Calculated properties

Compound	Space group	Case	Theory	Remark	Result
monoclinic TaTi5O12	#12	sulfur at the oxygen position (site 2 of 5), site fraction 1/24	GGA-PBEsol	-	N(E) within ~0.4 eV of E_F 0.463 states/eV per atom
monoclinic ordered HfS1.5Se0.5	#11	-	r2SCAN+rVV10	doubtful: it includes the strain energy of another functional's geometry	formation energy -1.80 eV per atom
(100)-oriented tetragonal B2NP surface	#115	7.2 Å slab	BEEF-vdW	-	γ_surf 1.37 J/m²
monoclinic Be2Si2PAs3	#5	tin at the arsenic position (site 2 of 2), site fraction 1/24	r2SCAN meta-GGA	-	lattice parameter along the a axis 11.80 Å; lattice parameter b 5.290 Å; length of lattice vector c 5.303 Å; ⟨d⟩ from the doped site to its 4 NNs 2.471 Å; relative change in volume per atom 0.911 %
Ni2AgCuIn8	P422	-	PBEsol+DMFT	-	long-time d-shell moment in the paramagnet (maximum over sites) 0.065 μB; maximum instantaneous local moment of a d shell 0.965 μB; mass enhancement factor 1.097
Bi2SSe2	-	neutral Se vacancy (3-fold site) in a sheet, 35-atom cell	WC	doubtful	electron affinity (EA) 5.04 eV
inverse perovskite Sc3InN	-	germanium at the indium position, site fraction 1/7	PET-OMat-S (machine-learned potential)	-	substitution energy -0.22 eV
LiLa2FeO6	R-3	neutral Fe-on-La antisite, 40-atom cell, from the pure elements	r2SCAN meta-GGA	not the ground state	defect formation enthalpy ΔH_f 7.76 eV